Simulation summary

With r2SCAN, we obtain for Ca4SiO2 (space group I4/mmm) a calculated density of 2.73 g/cm³, an energy above the lowest-energy combination of other phases of 54 meV per atom, a cohesive energy of the solid of 4.71 eV atom⁻¹ and a DOS at the Fermi level of 0.14 per eV per atom.
With r2SCAN+U, we obtain for La2NiFeO6 (space group P21/c) a calculated density of 6.85 g/cm³, an energy above the lowest-energy combination of other phases of 9 meV per atom and a DOS at the Fermi level of 0.12 per eV per atom.
Calculations on Ga3Br5 (space group Pmmn) with r2SCAN+rVV10 yield a calculated density of 4.10 g/cm³, an energy above the lowest-energy combination of other phases of 25 meV per atom and a cohesive energy of the solid of 2.82 eV atom⁻¹.
Calculations on Hf2Ni6Ga5 (space group Pm-3) with r2SCAN yield a calculated density of 10.16 g/cm³, an energy above the lowest-energy combination of other phases of 32 meV per atom, a cohesive energy of the solid of 4.73 eV atom⁻¹ and a DOS at the Fermi level of 0.45 per eV per atom.
Calculations on BaTcSiO5 (space group Pnnm) with r2SCAN yield a calculated density of 5.24 g/cm³, an energy above the lowest-energy combination of other phases of 62 meV per atom and a cohesive energy of the solid of 5.99 eV atom⁻¹.
With r2SCAN, we obtain for Fe2IrB2 (space group P4/mbm) a calculated density of 10.99 g/cm³, an energy above the lowest-energy combination of other phases of 88 meV per atom, a cohesive energy of the solid of 5.93 eV atom⁻¹ and a DOS at the Fermi level of 0.55 per eV per atom.
With r2SCAN, we obtain for MgNiBeSn (space group F-43m) a calculated density of 6.01 g/cm³, a cohesive energy of the solid of 3.24 eV atom⁻¹ and a DOS at the Fermi level of 0.279 per eV per atom.
Calculations on BiSnF5 (space group Pc) (spin-restricted) with r2SCAN+rVV10 yield a calculated density of 6.62 g/cm³ and a cohesive energy of the solid of 4.03 eV atom⁻¹.
With r2SCAN+rVV10, we obtain for InAs (space group P4_2/mnm) a calculated density of 5.31 g/cm³ and a cohesive energy of the solid of 3.14 eV atom⁻¹. In the lab, InAs (sphalerite, F-43m) shows a density of 5.66 g/cm³. In the lab, InAs (zinc blende, F-43m) shows a cohesive energy of 549 kJ/mol.
Calculations on RbBaLuIrO6 (space group F-43m) with r2SCAN yield a calculated density of 8.09 g/cm³ and a cohesive energy of the solid of 5.41 eV atom⁻¹.
Calculations on Cr3GaC (space group Cmcm) with r2SCAN yield a calculated density of 6.66 g/cm³, a cohesive energy of the solid of 4.22 eV atom⁻¹ and a DOS at the Fermi level of 0.568 per eV per atom.
With r2SCAN+U, we obtain for RhVOF4 (space group P-1) a calculated density of 4.72 g/cm³ and an energy above the lowest-energy combination of other phases of 53 meV per atom.
Calculations on Ca2HfH8 (space group P-3m1) with r2SCAN yield a calculated density of 4.53 g/cm³, an energy above the lowest-energy combination of other phases of 147 meV per atom, a cohesive energy of the solid of 3.07 eV atom⁻¹ and a DOS at the Fermi level of 0.03 per eV per atom.
Calculations on FeCoRhSbAs4 (space group Cmc2_1) with r2SCAN+rVV10 yield a calculated density of 7.79 g/cm³, an energy above the lowest-energy combination of other phases of 123 meV per atom, a cohesive energy of the solid of 4.09 eV atom⁻¹ and a DOS at the Fermi level of 0.35 per eV per atom.
Calculations on BaIrAl (space group P4/nmm) with r2SCAN yield a calculated density of 6.98 g/cm³, an energy above the lowest-energy combination of other phases of 102 meV per atom, a cohesive energy of the solid of 4.84 eV atom⁻¹ and a DOS at the Fermi level of 0.20 per eV per atom.
Calculations on FeO (space group P2_1/c) with r2SCAN+U yield a calculated density of 5.09 g/cm³. As measured, FeO (wuestite, Fm-3m) has a density of 6 g/cm³.
With r2SCAN, we obtain for Sr2NbO4 (space group I4/mmm) a calculated density of 5.40 g/cm³, a cohesive energy of the solid of 6.10 eV atom⁻¹ and a DOS at the Fermi level of 0.238 per eV per atom.
With r2SCAN+rVV10, we obtain for MgSn2Sb2 (space group P-3m1) (spin-restricted) a calculated density of 5.86 g/cm³, a cohesive energy of the solid of 2.95 eV atom⁻¹ and a DOS at the Fermi level of 0.208 per eV per atom.
With r2SCAN, we obtain for SrYGaTe4 (space group I4/mcm) a calculated density of 5.57 g/cm³, an energy above the lowest-energy combination of other phases of 218 meV per atom and a cohesive energy of the solid of 3.67 eV atom⁻¹.
With r2SCAN, we obtain for Ti2(CN2)3 (space group R-3c) a calculated density of 2.78 g/cm³, an energy above the lowest-energy combination of other phases of 206 meV per atom, a cohesive energy of the solid of 6.06 eV atom⁻¹ and a DOS at the Fermi level of 0.29 per eV per atom.
Calculations on GdSc3O6 (space group Pcca) with r2SCAN yield a calculated density of 5.04 g/cm³, an energy above the lowest-energy combination of other phases of 40 meV per atom and a cohesive energy of the solid of 7.10 eV atom⁻¹.
With r2SCAN, we obtain for V5Co2 (space group I4/mmm) a calculated density of 7.07 g/cm³, a cohesive energy of the solid of 4.78 eV atom⁻¹ and a DOS at the Fermi level of 1.062 per eV per atom.
With r2SCAN, we obtain for La5YGe4 (space group C2/m) a calculated density of 6.23 g/cm³, an energy above the lowest-energy combination of other phases of 47 meV per atom, a cohesive energy of the solid of 4.81 eV atom⁻¹ and a DOS at the Fermi level of 0.53 per eV per atom.
Calculations on Cs4MnCl6 (space group P4/mnc) with r2SCAN+U+rVV10 yield a calculated density of 3.41 g/cm³ and an energy above the lowest-energy combination of other phases of 52 meV per atom.